DFT results

formula	space group	system	method	calculated band gap [eV]
Li<sub>2</sub>GeTe<sub>2</sub>	#31	start: r²SCAN	GW (G₀W₀@r2SCAN)	1.32
MgPd<sub>2</sub>Cd<sub>2</sub>	#139	-	PBEsol	0.00
CuAuS	#63	-	HSE06	1.16
CsKCl<sub>2</sub>F<sub>2</sub>	#123	-	DD-r2SCANH with spin-orbit coupling	6.33
TiO(SeO3)	P21/c	-	HSE06	4.17
Sr<sub>3</sub>TcN<sub>3</sub>	#63	-	PBEsol	0.00
orthorhombic BaNiO₂	#63	-	HSE06	2.61
NaBi<sub>2</sub>H<sub>2</sub>I	#164	-	LDA	0.00